DFT results

Within r²SCAN+D3(BJ), A7 P (R-3m) is found to have a reflectance at 589 nm of 60.80 %, a real part of the complex refractive index at 589 nm of 4.624, an extinction coefficient at 589 nm of 3.944, a real part of the complex refractive index at 193 nm of 1.466 and an extinction coefficient at 193 nm of 3.333. Experiment gives P (white (yellow), I-43m) a refractive index of 2.144. In$_3$B$_2$AsSb$_4$ (Imm2) was studied in r²SCAN, where its reflectance at 589 nm equals 38.41 %, its real part of the complex refractive index at 589 nm equals 3.774, its extinction coefficient at 589 nm equals 1.311, its real part of the complex refractive index at 193 nm equals 0.984 and its extinction coefficient at 193 nm equals 2.336. Within PBEsol, Pt4Ag3Sn (I4/mmm) (-2.4% biaxial strain in the (110) plane) is found to have a reflectance at 589 nm of 59.43 %, a real part of the complex refractive index at 589 nm of 2.644, an extinction coefficient at 589 nm of 3.576, a real part of the complex refractive index at 193 nm of 1.633 and an extinction coefficient at 193 nm of 1.661. Ga$_4$N$_3$P (R3m) was studied in MS0, where its reflectance at 589 nm equals 18.67 %, its real part of the complex refractive index at 589 nm equals 2.521, its extinction coefficient at 589 nm equals 0.045, its real part of the complex refractive index at 193 nm equals 2.706 and its extinction coefficient at 193 nm equals 2.058. the chromium nickel gallium carbide Cr$_4$NiGaC$_2$ (P$\bar{6}$m2) was studied in PBEsol, where its reflectance at 589 nm equals 59.54 %, its real part of the complex refractive index at 589 nm equals 3.368, its extinction coefficient at 589 nm equals 3.770, its real part of the complex refractive index at 193 nm equals 1.657 and its extinction coefficient at 193 nm equals 2.871. Within r²SCAN, ordered Mg$_{0.25}$Cd$_{0.75}$ (Pmmn) is found to have a reflectance at 589 nm of 85.28 %, an extinction coefficient at 589 nm of 5.988, a real part of the complex refractive index at 193 nm of 0.108 and an extinction coefficient at 193 nm of 1.563. Within PBEsol, Hg$_2$ZnSeTe$_2$ (P3m1) (under 6 GPa pressure) is found to have a reflectance at 589 nm of 36.06 %, a real part of the complex refractive index at 589 nm of 3.542, a real part of the complex refractive index at 193 nm of 1.488 and an extinction coefficient at 193 nm of 2.226. Within r²SCAN+D3(BJ), Hf3S2SeTe3 (R3) is found to have a reflectance at 589 nm of 47.12 %, a real part of the complex refractive index at 589 nm of 2.237, an extinction coefficient at 589 nm of 2.539, a real part of the complex refractive index at 193 nm of 1.753 and an extinction coefficient at 193 nm of 1.992.